Computed values

DFT-r2SCAN run on Hf2V3N5 [#12], point defect H_i finished: binding energy for single-H insertion = -1.77 eV, volume occupied by a single inserted H atom = 4.3 Å³, difference in total cell magnetic moment (with minus without one interstitial H atom) = 0.99 Bohr magnetons
DFT-r2SCAN run on Co7GeN [#216], point defect H_i finished: binding energy for single-H insertion = -0.10 eV, volume occupied by a single inserted H atom = 3.2 Å³, difference in total cell magnetic moment (with minus without one interstitial H atom) = 0.70 Bohr magnetons, drop in the cell's total magnetization with one H atom added = -0.70 Bohr magnetons
DFT-r2SCAN run on FePd [P4/mmm], interstitial H finished: binding energy for single-H insertion = 0.19 eV, volume occupied by a single inserted H atom = 2.1 Å³, difference in total cell magnetic moment (with minus without one interstitial H atom) = -0.34 Bohr magnetons, drop in the cell's total magnetization with one H atom added = 0.34 Bohr magnetons
DFT-r2SCAN run on GdTi4C2O4 [#10], point defect H_i finished: binding energy for single-H insertion = -1.01 eV, volume occupied by a single inserted H atom = 2.2 Å³, difference in total cell magnetic moment (with minus without one interstitial H atom) = -0.40 Bohr magnetons